- HfAu4Si [Cmmm]: DFT-PBEsol lowest zone-centre optic mode frequency (negative when imaginary) -41.81 cm-1
- In2Ga5P3As4 [R3m]: PET-OMAD-S (machine-learned potential) V/N 23.1 Å³ per atom
- Sr2CaInO [P4/mmm]: WC (remark: without LO-TO splitting) ω_max(Γ) 326 cm-1
- In3NSb2 [I-4m2]: HSEsol lowest zone-centre optic mode frequency (negative when imaginary) 28.53 cm-1
- K2RuZnC6N6 [Fm-3m]: rSCAN calculated E_g 4.23 eV
- Te2Se [R3m], ε_biax = -2.4% in the (0001) plane: r²SCAN+D3(BJ) strain perpendicular to the (0001) plane 1.843 %
- SnGe3 [R-3m], under uniaxial strain of +2% in the [11-20] direction: DFT-PBEsol (remark: without LO-TO splitting) ω_max(Γ) 263 cm-1
- ZrPd3Au2 [Cmmm]: DFT-PBEsol V/N 16.1 Å³ per atom
- LiGeNO [Pmmn]: DFT-r2SCAN V/N 8.7 Å³ per atom
- Pb3CdTeS3 [Pmmm]: DFT-PBEsol bulk modulus B 56 GPa
- AgPb2Br5 [C2/c]: DFT-r2SCAN E_f -1.03 eV atom⁻¹
- MgTiN2 [Pmmn]: DFT (LDA) hole effective mass (harmonic mean over directions) 0.467 m_0
- WTaNbAl9 [Fmm2]: DFT-r2SCAN V/N 15.4 Å³ per atom
- AuInI4 [I-4]: SCAN+rVV10 E_f -0.58 eV atom⁻¹
- Ru2Ni [P-3m1], +2.4% equibiaxial strain in (0001), other strain components zero: DFT-r2SCAN ρ(300 K) 22.6 micro-ohm cm
- Hf2Pb [I4/mcm]: OFR2 average DOS within approximately ±0.2 eV of the Fermi level 0.374 states/eV per atom